[r²SCAN+rVV10 with PBEsol's Born charges and ε∞] perovskite-structured LaLuO3, (001) film at -1% biaxial strain, space group P21/m, pseudocubic axes a ≤ b, single domain at 0 K and fixed strain (remark: not checked against measurements): permittivity between fields of ±1 MV/cm (normal to the film) = 29.2, polarization induced by 1 MV/cm (normal to the film) = 2.50 μC/cm², energy density stored at 1 MV/cm (normal to the film) = 1.26 J/cm³
[DFT-PBEsol] coherent rutile TiO2/GeO2 multilayer with periodic (100) stacking, 7 and 1 cation planes in turn, stress-free, space group P2/m, the ideal rutile cell's axes, single domain at 0 K and fixed strain (remark: the same calculation in r2SCAN+rVV10 missed its lab check; undoped rutile TiO2 comes out much too soft): permittivity between fields of ±1 MV/cm (normal to the layers) = 96.1, polarization induced by 1 MV/cm (normal to the layers) = 8.42 μC/cm², energy density stored at 1 MV/cm (normal to the layers) = 4.18 J/cm³